Simulation summary

Within HSE06, TaTi2W3 (space group No. 65) is found to have a Debye temperature derived from elastic moduli of 284.8 K.
InScSe3 (space group No. 11) was studied in WC, where its computed E_g (direct) equals 1.008 eV.